DFT results

Crystal, Case, Method, Remark, "Binding energy Eb referenced to an isolated F atom, positive for a bound state, for the Fermi level at the valence band maximum of amorphous InGaZnO4 [eV]", "F binding energy with EF at midgap of a-InGaZnO4 (free-atom reference, positive = bound) [eV]"
an O vacancy with added F near the interface of amorphous SiO2 on amorphous InGaZnO4, 0.3 Å into the amorphous SiO2 from interface 1, HISS, one site in one model; a nearby site is lower; a lower state of another sort isn't counted; not checked against measurements, 3.15, 4.93